Simulation summary

According to r2SCAN+U, NiGaO3 (P21/c, no. 14) has a ρ of 6.33 g/cc and an energy relative to the most stable decomposition products of 160 meV/atom.
According to r²SCAN, Cu4Nb3WO12 (R-3, no. 148) has a ρ of 6.90 g/cc, an energy relative to the most stable decomposition products of 125 meV/atom, an E_coh of 5.82 eV atom⁻¹ and a total density of states (TDOS) at EF of 0.21 per eV per atom.
According to r2SCAN+U+rVV10, Cr2SnO5 (Cc) has a ρ of 5.83 g/cc and an energy relative to the most stable decomposition products of 86 meV/atom.
At the r²SCAN level, RbW4O12 (Im-3m, no. 229) shows a ρ of 7.42 g/cc, an energy relative to the most stable decomposition products of 101 meV/atom, an E_coh of 6.19 eV atom⁻¹ and a total density of states (TDOS) at EF of 0.12 per eV per atom.
At the r²SCAN level, NiV2O6 (P21/c, no. 14) shows a ρ of 4.70 g/cc, an energy relative to the most stable decomposition products of 28 meV/atom and an E_coh of 5.67 eV atom⁻¹.
At the r²SCAN level, Sc3NbN4 (P63/mmc, no. 194) shows a ρ of 5.34 g/cc, an energy relative to the most stable decomposition products of -2 meV/atom, an E_coh of 6.74 eV atom⁻¹ and a total density of states (TDOS) at EF of 0.05 per eV per atom.
According to r2SCAN+U, RuV2O5 (P-1, no. 2) has a ρ of 5.66 g/cc, an energy relative to the most stable decomposition products of 40 meV/atom and a total density of states (TDOS) at EF of 0.35 per eV per atom.
According to r²SCAN, TaZn3 (Fm-3m, no. 225) (nonmagnetic calculation) has a ρ of 10.47 g/cc, an E_coh of 2.80 eV atom⁻¹ and a total density of states (TDOS) at EF of 0.799 per eV per atom.
According to r²SCAN, Cu2NiGeS4 (Fmm2, no. 42) has a ρ of 4.46 g/cc, an energy relative to the most stable decomposition products of 12 meV/atom and an E_coh of 3.93 eV atom⁻¹.
At the r²SCAN level, Mn3InAl5 (P4/nmm, no. 129) shows a ρ of 4.95 g/cc, an energy relative to the most stable decomposition products of 26 meV/atom, an E_coh of 3.56 eV atom⁻¹ and a total density of states (TDOS) at EF of 0.43 per eV per atom.
According to r2SCAN+rVV10, ZrTaV2Se6 (P-1, no. 2) has a ρ of 6.77 g/cc, an energy relative to the most stable decomposition products of 42 meV/atom, an E_coh of 5.20 eV atom⁻¹ and a total density of states (TDOS) at EF of 0.28 per eV per atom.
At the r²SCAN level, Cu3HfO5 (P21, no. 4) shows a ρ of 7.56 g/cc, an energy relative to the most stable decomposition products of 54 meV/atom and an E_coh of 5.31 eV atom⁻¹.
Experimentally, NdPO4 (P21/c) has a density of 5.43 g/cm³ (monazite, natural mineral, calculated from cell). At the r²SCAN level, monazite-(Nd) (NdPO4) shows a ρ of 5.40 g/cc and an energy relative to the most stable decomposition products of -174 meV/atom.
According to r²SCAN, Mn3Al2C (P4132) has a ρ of 5.46 g/cc, an E_coh of 4.27 eV atom⁻¹ and a total density of states (TDOS) at EF of 0.249 per eV per atom.
At the r²SCAN level, CaIr3 (P3m1, no. 156) shows a ρ of 14.77 g/cc, an energy relative to the most stable decomposition products of 171 meV/atom, an E_coh of 6.10 eV atom⁻¹ and a total density of states (TDOS) at EF of 0.83 per eV per atom.
According to r²SCAN, In3C2F (P1, no. 1) has a ρ of 5.33 g/cc, an E_coh of 4.46 eV atom⁻¹ and a total density of states (TDOS) at EF of 0.167 per eV per atom.